DFT results

A neutral Ga vacancy (site 5 of 7) in Ga7P3As4 (R3m) (42-atom cell, μi = μi(pure element)) was studied in r2SCAN+D4 (remark: doubtful: it includes the strain energy of another functional's geometry), where its E_form equals 4.82 eV.

A neutral Ir-on-Pt antisite (next to 2 Ir and 10 Pt) in IrPt7 (Fm-3m) (32-atom cell, Pt-rich) was studied in optB88-vdW (remark: doubtful: it includes the strain energy of another functional's geometry), where its E_form equals -0.41 eV.

A neutral Ga antisite on the Si site in Ga3BaSi (I4mm) (45-atom cell, μi = μi(pure element)) was studied in PBEsol, where its E_form equals -0.33 eV.

Within HSE06, a neutral Sn antisite on the Si site (site 2 of 9) in SnGe6Si9 (Pm) (32-atom cell, μi = μi(pure element)) (remark: doubtful: it includes the strain energy of another functional's geometry) is found to have an E_form of 0.54 eV.

Within r2SCAN, a neutral Ba vacancy in Au4Ba3 (R-3) (gold-rich, 28 atoms/cell) is found to have an E_form of 0.09 eV.

Within PET-OMAD-S (machine-learned potential), a neutral Pd antisite on the Pt site (site 1 of 4) in AuPd2Pt9 (P4/mmm) (24-atom cell, μi = μi(pure element)) is found to have an E_form of -0.23 eV.

Within PBEsol, a neutral Ra vacancy in Li2RaGeSe4 (I-42m) (32-atom cell, from the pure elements) (remark: doubtful) is found to have an E_form of 6.74 eV.

A neutral Am vacancy in AmOBr (P4/nmm) (24-atom cell, from the pure elements) was studied in PBEsol (remark: doubtful), where its E_form equals 6.69 eV.

A neutral Ge vacancy (site 4 of 8) in TaMo2RuGe8 (Pm) (24-atom cell, from the pure elements) was studied in r2SCAN, where its E_form equals 2.74 eV.

A neutral Hf antisite on the Ag site (site 2 of 2) in HfAg2RbCsSe4 (P2) (36-atom cell, μi = μi(pure element)) was studied in SevenNet-l3i5+D3(BJ) (machine-learned potential), where its E_form equals -1.00 eV.

A neutral Co vacancy (next to 4 Al, 4 Co and 4 W) in TiWCo3Al3 (P-4m2) (32-atom cell, from the pure elements) was studied in r2SCAN+rVV10 (remark: doubtful: it includes the strain energy of another functional's geometry), where its E_form equals 2.20 eV.

A neutral Sc vacancy (8-fold site) in Cu2CoSc3 (Cmmm) (24-atom cell, μi = μi(pure element)) was studied in PBEsol, where its E_form equals 1.80 eV.

A neutral Si vacancy (site 5 of 15) in SnSi15 (P3m1) (silicon-rich, 64 atoms/cell) was studied in HSE06 (remark: doubtful: it includes the strain energy of another functional's geometry), where its E_form equals 3.01 eV.

Within PET-MAD-S 1.6 (machine-learned potential), a neutral Al vacancy in Hf2AlSi2 (Immm) (30-atom cell, from the pure elements) is found to have an E_form of 0.69 eV.

A neutral Al vacancy in Zr2AgAl (P4/mmm) (32-atom cell, from the pure elements) was studied in PET-OMAD-S (machine-learned potential), where its E_form equals 2.72 eV.

Within r2SCAN, a neutral Ga antisite on the Al site (site 2 of 5) in Al5GaP3As3 (Pm) (24-atom cell, μi = μi(pure element)) is found to have an E_form of 0.39 eV.

A neutral Zn antisite on the Cd site (next to 4 S) in Zn4Cd2S5Se (Cm) (36-atom cell, μi = μi(pure element)) was studied in r2SCAN, where its E_form equals -0.43 eV.

A neutral Nb vacancy (next to 5 Al, 7 Co and 4 Nb) in NbCoAl (Amm2) (36-atom cell, from the pure elements) was studied in PBEsol, where its E_form equals 3.02 eV.

Within BEEF-vdW, a neutral S vacancy in AuV4C2S (P-6m2) (32-atom cell, μi = μi(pure element)) is found to have an E_form of 1.98 eV.

Within WC, a neutral Cu vacancy (9-fold site) in Zn7Cu4La3 (C2/m) (28-atom cell, μi = μi(pure element)) (remark: doubtful: it includes the strain energy of another functional's geometry) is found to have an E_form of 0.95 eV.

Within PBEsol, a neutral Zn antisite on the Mg site in ZnCd2MgS4 (I-4) (32-atom cell, μi = μi(pure element)) is found to have an E_form of 1.23 eV.

A neutral Ga interstitial in Ga5In3P8 (Cm) (48-atom cell, μi = μi(pure element)) was studied in r2SCAN+SOC (remark: doubtful: it includes the strain energy of another functional's geometry), where its E_form equals 3.61 eV.

Within r2SCAN+D3(BJ)-ATM, a neutral La antisite on the Zr site (site 2 of 2) in Zr3La4O12 (R-3) (38-atom cell, μi = μi(pure element)) is found to have an E_form of 3.97 eV.

Within PBEsol, a neutral Ti antisite on the Zr site in TiZr2HfO8 (C2/m) (36-atom cell, μi = μi(pure element)) is found to have an E_form of 1.04 eV.